{"formula": "antipolar orthorhombic (Pbca) ZrO2 with Er on 6.25% of the cation sites and compensating vacancies on 1.56% of the O sites", "case": "clamped to the polar phase's (111) plane at 0% biaxial strain, in its own lowest orientation, one quasi-random Zr30Er2O63 cell", "xc": "DFT (LDA)", "remark": "not checked against measurements", "total energy relative to the ferroelectric orthorhombic (Pca2_1) film [meV per formula unit]": -8.7}
{"formula": "Y,Nb co-doped antipolar orthorhombic Pbca HfO2 with 6.25% Y and 6.25% Nb on the cation sites", "case": "epitaxially strained to the (001) plane of the polar phase at -2% biaxial strain, in its own lowest-energy orientation, single Hf28Y2Nb2O64 SQS", "xc": "HSE06 on r2SCAN+rVV10 geometries", "remark": "not checked against measurements", "total energy relative to the ferroelectric orthorhombic (Pca2_1) film [meV per formula unit]": -50.3}
{"formula": "monoclinic (P21/c) ZrO2 with La on 6.25% of the cation sites and compensating vacancies on 1.56% of the O sites", "case": "clamped to the polar phase's (001) plane at +1% biaxial strain, in its own lowest orientation, one quasi-random Zr30La2O63 cell", "xc": "DFT-PBEsol", "remark": "not checked against measurements", "total energy relative to the ferroelectric orthorhombic (Pca2_1) film [meV per formula unit]": -26.9}
{"formula": "scandium-doped HfO2, monoclinic P21/c polymorph, 12.5% cation-site substitution, 3.12% of O sites vacant as compensation", "case": "epitaxially strained to the (001) plane of the polar phase at -2% biaxial strain, in its own lowest-energy orientation, single Hf28Sc4O62 SQS", "xc": "r2SCAN+rVV10", "remark": "not checked against measurements", "total energy relative to the ferroelectric orthorhombic (Pca2_1) film [meV per formula unit]": -25.7}
{"formula": "Y,Ta-codoped polar orthorhombic Hf0.5Zr0.5O2 (Pca2₁) with 6.25% Y and 6.25% Ta on the cation sites", "case": "epitaxially strained to the (001) plane of the polar phase at +2% biaxial strain, in its own lowest-energy orientation, single Hf14Zr14Y2Ta2O64 SQS", "xc": "DFT (r2SCAN)", "remark": "not checked against measurements", "total energy relative to the ferroelectric orthorhombic (Pca2_1) film [meV per formula unit]": -11.7}
{"formula": "La-doped polar orthorhombic HfO2 (Pca2₁) with La on 6.25% of cation sites and charge-compensating vacancies on 1.56% of O sites", "case": "epitaxially strained to the (111) plane of the polar phase at 0% biaxial strain, in its own lowest-energy orientation, single Hf30La2O63 SQS", "xc": "r2SCAN+rVV10", "remark": "not checked against measurements", "total energy relative to the ferroelectric orthorhombic (Pca2_1) film [meV per formula unit]": 0.0}
{"formula": "P42/nmc ZrO2 containing 1.56% uncompensated V_O per O site", "case": "epitaxially matched to polar-phase (001) at -2% in-plane biaxial strain, oriented to minimize its own energy, Zr32O63 cell", "xc": "DFT-PBEsol", "remark": "the same calculation in r2SCAN+rVV10 missed its lab check", "total energy relative to the ferroelectric orthorhombic (Pca2_1) film [meV per formula unit]": 11.8}
{"formula": "Pbcn-phase HfO2 with Gd substituting 6.25% of the cations, compensated by O vacancies at 1.56% of O sites", "case": "epitaxially strained to the (001) plane of the polar phase at -2% biaxial strain, in its own lowest-energy orientation, single Hf30Gd2O63 SQS", "xc": "DFT-PBEsol", "remark": "not checked against measurements", "total energy relative to the ferroelectric orthorhombic (Pca2_1) film [meV per formula unit]": 51.0}